First-principles data

With rev-vdW-DF2, we obtain for the reaction Ni(CO)4* → Ni(CO)3* + CO* on Al/Ni-terminated NiAl(110) precovered with 3.2 CH3 per nm² (surface cell area 0.94 nm²) a d$_{TS}$(Ni-C), breaking bond of 2.41 Å, a transition-state imaginary-mode wavenumber with immobile slab atoms, sign dropped of 22 cm-1, a transition-state net Bader charge of the adsorbate of -1.04 e and a zero-point energy contribution to the forward activation barrier of -0.01 eV. Calculations on tetragonal (P42/nmc) HfO2 with Y on 6.25% of the cation sites, Ti on 3.12% of the cation sites and compensating vacancies on 1.56% of the O sites (stress-free, one quasi-random Hf29Y2TiO63 cell) with r2SCAN+rVV10 yield an ECN of Y of 7.7, an average bond length of Y of 2.316 Å, an ECN of Hf of 6.7, an average bond length of Hf of 2.137 Å, an ECN of Ti of 4.4 and an average bond length of Ti of 1.887 Å. With r2SCAN+rVV10//rev-vdW-DF2, we obtain for a cyclopentadienyl (Cp) adlayer on Al/Co-terminated CoAl(110) (surface cell area 0.91 nm²) (remark: not checked against measurements; the slab's lower magnetic state isn't used) an E$_{form}$ per adsorbate (mean, 1.1 nm⁻², reference states CH$_{4}$(g), H$_{2}$(g)) of 5.14 eV, an E$_{form}$ per adsorbate (mean, 2.2 nm⁻², reference states CH$_{4}$(g), H$_{2}$(g)) of 5.11 eV and an E$_{form}$ per adsorbate (mean, 3.3 nm⁻², reference states CH$_{4}$(g), H$_{2}$(g)) of 5.51 eV. Calculations on the reaction SiF3N(CH3)2* → N(CH3)2* + SiF3* on Si-terminated C54-TiSi2(111) with harmonic transition-state theory on RPBE//rev-vdW-DF2 (remark: the barrier may be too low, as DFT didn't follow the whole path; DFT didn't follow the whole path) yield a log10(k$_{rev}$/s⁻¹) at 300 °C, per site at unit coverages of 4.7 and a log10 of the reactive sticking coefficient at 300 °C of -15.6. With r2SCAN+rVV10, we obtain for a free-standing rock-salt (Fm-3m) MgO(100) slab with 6 cation layers (bare surfaces) (remark: not checked against measurements) an average metal–oxygen bond distance for surface O bonded to 5 cations of 2.10 Å and an average Bader charge of 5-fold coordinated surface O of -1.68 e. With r2SCAN ΔSCF on r2SCAN+rVV10 geometries, we obtain for a C atom (bonded to 2 O and C, and to W of the surface) of intact adsorbed acetic acid on clean W(110) (surface coverage 0.88 nm⁻²) (remark: not checked against measurements; at best metastable, as a reacted form is lower) a ΔBE(C 1s) vs. C bonded to 2 O and C in AcOH(g) after adding Φ of the adsorbate-free surface of -3.85 eV, an initial-state contribution to the C 1s core-level shift relative to C bonded to 2 O and C in gas-phase AcOH (work function of the adsorbate-free surface added) of 0.10 eV and a final-state relaxation component of the C 1s chemical shift referenced to C bonded to 2 O and C in the free AcOH molecule after adding the work function of the surface without the adsorbate of -3.95 eV. With r2SCAN + Boltzmann transport, we obtain for filled Re3B-type V$_{3}$PN (remark: this method missed its lab check; the mean free path is too short for Boltzmann transport to be reliable) an EMFP at 295 K, ∥ a (ρλ product / phonon-limited resistivity) of 1.65 nm, a phonon-limited electron mean free path at 295 K along the b axis, calculated as ρλ divided by the phonon-limited resistivity of 1.90 nm, a phonon-limited electron mean free path at 295 K along the c axis, calculated as ρλ divided by the phonon-limited resistivity of 1.94 nm, a current-weighted electron MFP along a at 295 K of 2.02 nm, a b-axis electron mean free path at 295 K (current-weighted average) of 2.10 nm and a current-weighted electron mean free path along the c axis at 295 K of 2.16 nm. Calculations on the reaction [C5H7O2]* + Hf(NEtMe)4 → NEtMe* + [C5H7O2]Hf(NEtMe)3* (Hf(NEtMe)4 = tetrakis(ethylmethylamido)hafnium) at a full inhibitor layer of acetylacetone (enol) (bound by Hacac + OH* → C5H7O2* + H2O; 3.3 per nm²) on a-HfO$_{2}$ with an OH site density of 6.7 sites/nm² (1.19 nm² supercell) with ωB97M-V//r2SCAN+rVV10 (remark: not checked against measurements; a higher saddle may lie on the way; an unconfirmed saddle; crowded by its periodic images; one patch of a glass that a learned potential made) yield an activation energy E$_{a}$ referenced to the adsorbed state of 2.28 eV.